When tellurium on a lattice site neighboring antimony on a lattice site (Te_{Si}–Sb_{Si}) in diamond cubic elemental silicon (lowest formation energy configuration for each q) is calculated with DD-r2SCAN, the lowest principal value of the elastic dipole (positive if it expands the crystal) (charge 0) is 12.3 eV, the middle principal value of the elastic dipole (positive if it expands the crystal) (charge 0) is 12.3 eV and the highest principal value of the elastic dipole (positive if it expands the crystal) (charge 0) is 16.8 eV.